First-principles data

•As≡Ga3 dangling bond with an added F, near the interface of HfO2 on GaAs(110), 0.9 Å into GaAs from interface 1 (top (110) face of GaAs, in contact with HfO2) by TASK (remark: one site in one model; one charge is only metastable; a lower structure may be missing; the passivant doesn't stay bonded at the defect; the defect moves or rebonds away from this site; the same calculation in HSE06 missed its lab check) → (-1/-2) charge transition level above the VBM of GaAs -0.37 eV
near-interface oxygen vacancy in the Al2O3/Ga-terminated GaAs(001) stack, 0.1 Å into the amorphous Al2O3 from interface 1, the upper cation-terminated (001) face of GaAs against Al2O3 by TASK (remark: one site in one model; a metastable level in HSE06; includes a wider rearrangement of the stack; a lower structure may be missing; the same calculation in HSE06 missed its lab check) → (+2/+1) charge transition level above the VBM of GaAs 1.05 eV